Computed values

According to DD-PBE0 on HSE06 geometries, Zr on Hf's site next to interstitial N in monoclinic HfO2 (P21/c) (charge +2, spin 1/2, about C1 symmetry, nucleus: Hf with 7 O at 2.02 to 2.24 Å and 1 N at 2.59 Å, 2.59 Å from the atom with the most spin) (remark: the isotropic part lacks core polarization) has an A_iso(¹⁷⁷Hf) of 11.8 MHz and a dipolar ¹⁷⁷Hf hyperfine coupling constant T (A∥ = a_iso + 2T) of 0.85 MHz.